* FeRhPt6 (#123): r²SCAN plasma energy ħω_p 5.78 eV, rms Fermi velocity ⟨v_F²⟩^(1/2) 4.36 ×10⁵ m/s, product of electrical resistivity ρ and carrier mean free path λ 7.71 ×10⁻¹⁶ Ω m², minimum plasma energy ħω_p 5.69 eV, maximum Drude plasma frequency 5.83 eV, product of resistivity and electron mean free path along the most favourable axis 7.57 ×10⁻¹⁶ Ω m²
* SrW4O12 (#229): r2SCAN+U plasma energy ħω_p 4.23 eV, rms Fermi velocity ⟨v_F²⟩^(1/2) 7.39 ×10⁵ m/s, product of electrical resistivity ρ and carrier mean free path λ 20.3 ×10⁻¹⁶ Ω m², spin polarization P of the electric current 13 %
* BaPd2Bi2 (#129): r2SCAN+rVV10 plasma energy ħω_p 4.02 eV, rms Fermi velocity ⟨v_F²⟩^(1/2) 5.27 ×10⁵ m/s, product of electrical resistivity ρ and carrier mean free path λ 18.1 ×10⁻¹⁶ Ω m², minimum plasma energy ħω_p 1.77 eV, maximum Drude plasma frequency 4.76 eV, product of resistivity and electron mean free path along the most favourable axis 13.2 ×10⁻¹⁶ Ω m²
* HfMnSb2 (#164): r²SCAN plasma energy ħω_p 4.41 eV, rms Fermi velocity ⟨v_F²⟩^(1/2) 6.79 ×10⁵ m/s, product of electrical resistivity ρ and carrier mean free path λ 18.1 ×10⁻¹⁶ Ω m², minimum plasma energy ħω_p 4.32 eV, maximum Drude plasma frequency 4.45 eV, product of resistivity and electron mean free path along the most favourable axis 17.6 ×10⁻¹⁶ Ω m²